Calculated properties

## Ga4AlP3As2 (R3m)
r²SCAN results
theoretical E_g (direct): 1.607 eV

## Pb3SnS4 (#12), ε_biax = +0.75% in the (001) plane
GGA-PBEsol results
remark: doubtful: differences from other cells or methods may come from unequal k-meshes, smearings or other settings
lowest zone-centre optic mode frequency (negative when imaginary): 36.75 cm⁻¹

## Zr3NiO (#63), ε_biax = +1% in the (001) plane
MACE-MPA-0 (machine-learned potential) results
lowest zone-centre optic mode frequency (negative when imaginary): 59.01 cm⁻¹

## Hg3Zn3SeTe5 (#156)
GGA-PBEsol results
shear modulus (VRH average): 16.76 GPa
VRH-averaged elastic modulus E: 44.78 GPa
elastic tensor component C11: 65.76 GPa
elastic tensor component C12: 35.87 GPa
elastic tensor component C13: 29.91 GPa
elastic tensor component C33: 88.81 GPa

## AuLiCuPSe4 (#82), under uniaxial strain of +0.5% in the [001] direction
r²SCAN results
remark: without LO-TO splitting
highest phonon wavenumber at q = 0 (without LO–TO splitting): 383 cm⁻¹

## Y3Ag2 (#65)
r²SCAN results
average volume per atom: 26.7 Å^3/atom

## TaWTi2Si4 (#25)
HSE results
theoretical band gap: 0.00 eV

## ordered MgSe0.2Te0.8 (#119)
r²SCAN results
m_h* (harmonic average over directions): 0.538 m0

## rock-salt BaO (Fm-3m), at 0.5 GPa
LC-ωPBE results
theoretical band gap: 8.46 eV
lab value: BaO (Fm-3m) at ambient pressure: band gap 4.2 eV (single crystal)

## Ta3Mn (#65)
HSE results
remark: without LO-TO splitting
highest phonon wavenumber at q = 0 (without LO–TO splitting): 262 cm⁻¹

## Ga2SiS (#122)
GGA-PBEsol results
bulk modulus B: 67 GPa

## Hg2STe (P-4m2), +3% biaxial strain in the (001) plane, other dimensions held
DFT-LDA results
theoretical band gap: 0.00 eV